Compound & Functional & Remark & Bulk static dielectric constant of the film material along the film normal & Bulk high-frequency dielectric constant of the film material along the film normal \\
\hline
Pmc21 AlGaN2(010) on Fm-3m TiN(100) & r2SCAN+rVV10 & this method missed its lab check & 8.62 & 4.74 \\
MgO(100) grown on cubic TaN(100), which rearranged & r2SCAN+rVV10 & this method missed its lab check & 9.38 & 3.01 \\
La2Hf2O7(110) grown on Ti(0001) & r2SCAN+rVV10 & this method missed its lab check & 24.9 & 4.33 \\
Pbca HfO2(010) on Fm-3m ZrN(100) & r2SCAN+rVV10 & this method missed its lab check & 22.4 & 4.88 \\
CaF2(111) grown on graphene & r2SCAN+rVV10 & this method missed its lab check & 7.05 & 2.20 \\
Fd-3m MgAl2O4(100) on Fm-3m Al(100) & r2SCAN+rVV10 & this method missed its lab check & 7.88 & 2.94 \\
LaOCl(001) grown on Pd(100) & r2SCAN+rVV10 & this method missed its lab check & 10.5 & 3.95 \\
trigonal SiO2(10-10) grown on WC(11-20) & r2SCAN+rVV10 & this method missed its lab check & 4.51 & 2.43 \\
CaZrO3(010) grown on NiSi2(110) & r2SCAN+rVV10 & this method missed its lab check & 49.4 & 4.23 \\
HfO2(010) (Pbca) grown on Fe(110) & r2SCAN+rVV10 & this method missed its lab check & 22.4 & 4.88 \\
SrHfO3(010) grown on Au(100) & r2SCAN+rVV10 & this method missed its lab check & 29.0 & 4.09 \\
Nb2O5(100) grown on 1L MoS2 & r2SCAN+rVV10 & this method missed its lab check & 39.3 & 5.78 \\
LiTaO3(11-20) grown on TiN(100) & r2SCAN+rVV10 & this method missed its lab check & 37.6 & 4.67 \\
P3121 GeO2(10-10) on Fm-3m Al(111) & r2SCAN+rVV10 & this method missed its lab check & 6.02 & 2.99 \\
CaZrO3(010) grown on WC(10-10) & r2SCAN+rVV10 & this method missed its lab check & 49.4 & 4.23 \\
Fm-3m ZrO2(111) on Fm-3m CoSi2(111) & r2SCAN+rVV10 & this method missed its lab check & 37.8 & 5.33 \\